First-principles data

## gaseous ZrOI, name: iodooxozirconium
r²SCAN-D4//ωB97X-D3(BJ) results
remark: not checked against measurements; probably a little low, as the bonds to iodine come out too short
vertical electron affinity: 1.42 eV
vertical detachment energy (VDE) of the anion: 1.55 eV

## gaseous Ni(PF3)3, name: tris(trifluorophosphine)nickel
PBE0-D3(BJ)//ωB97X-D3(BJ) results
remark: not checked against measurements
vertical electron affinity: 1.31 eV
electron affinity (adiabatic): 1.76 eV
vertical detachment energy (VDE) of the anion: 2.18 eV

## gaseous Ni(CO)2, name: dicarbonylnickel
CCSD(T)//ωB97X-D3(BJ) results
remark: not checked against measurements; spin-contaminated
vertical electron affinity: 0.22 eV
electron affinity (adiabatic): 0.38 eV
vertical detachment energy (VDE) of the anion: 0.47 eV

## gaseous VO2Br, name: bromodioxovanadium
CCSD(T)//ωB97X-D3(BJ) results
remark: not checked against measurements; a large triples correction
vertical electron affinity: 2.44 eV
vertical detachment energy (VDE) of the anion: 2.98 eV

## gaseous AlMe2(OH2), name: aquadimethylaluminium
CCSD(T)//ωB97X-D3(BJ) results
remark: not checked against measurements; spin-contaminated
vertical electron affinity: 0.35 eV

## gaseous BI, name: boron monoiodide
ωB97M-V//ωB97X-D3(BJ) results
remark: not checked against measurements
vertical electron affinity: 0.32 eV
electron affinity (adiabatic): 0.55 eV
vertical detachment energy (VDE) of the anion: 0.79 eV

## gaseous TiCp, name: (cyclopentadienyl)titanium
r²SCAN-D4//ωB97X-D3(BJ) results
remark: not checked against measurements; a ground state's spin is unsure; an electronic state is unsure
vertical electron affinity: 0.42 eV
electron affinity (adiabatic): 0.38 eV
vertical detachment energy (VDE) of the anion: 0.43 eV

## gaseous RhO3, name: rhodium trioxide
B2GP-PLYP-D3(BJ)//ωB97X-D3(BJ) results
remark: not checked against measurements; the double hybrid and the other functionals disagree
vertical electron affinity: 4.62 eV
electron affinity (adiabatic): 4.83 eV
vertical detachment energy (VDE) of the anion: 4.99 eV

## gaseous RuO4, name: ruthenium tetroxide
CCSD(T)//ωB97X-D3(BJ) results
remark: not checked against measurements; a large triples correction
vertical electron affinity: 2.18 eV
vertical detachment energy (VDE) of the anion: 2.61 eV

## gaseous CoCl(CO), name: carbonylchlorocobalt
r²SCAN-D4//ωB97X-D3(BJ) results
remark: not checked against measurements; the double hybrid and the other functionals disagree
vertical electron affinity: 1.68 eV

## gaseous AlBrI2, name: bromodiiodoaluminium
r²SCAN-D4//ωB97X-D3(BJ) results
remark: not checked against measurements
vertical electron affinity: 0.43 eV
electron affinity (adiabatic): 1.81 eV
vertical detachment energy (VDE) of the anion: 2.75 eV

## gaseous CrI2, name: chromium diiodide
r²SCAN-D4//ωB97X-D3(BJ) results
remark: not checked against measurements; probably a little low, as the bonds to iodine come out too short
vertical electron affinity: 2.59 eV

## gaseous TiOI, name: iodooxotitanium
CCSD(T)//ωB97X-D3(BJ) results
remark: not checked against measurements; not a one-electron transition, so may not be a spectrum's first strong band; probably a little low, as the bonds to iodine come out too short
vertical electron affinity: 1.45 eV

## gaseous RuOBr, name: bromooxoruthenium
B2GP-PLYP-D3(BJ)//ωB97X-D3(BJ) results
remark: not checked against measurements; a ground state's spin is unsure; spin-contaminated; an electronic state is unsure
vertical electron affinity: 1.88 eV

## gaseous HfH2, name: hafnium dihydride
B2GP-PLYP-D3(BJ)//ωB97X-D3(BJ) results
remark: not checked against measurements; spin-contaminated
vertical electron affinity: 0.42 eV
electron affinity (adiabatic): 0.51 eV
vertical detachment energy (VDE) of the anion: 0.60 eV

## gaseous ZrOBr, name: bromooxozirconium
B2GP-PLYP-D3(BJ)//ωB97X-D3(BJ) results
remark: not checked against measurements; spin-contaminated
vertical electron affinity: 1.40 eV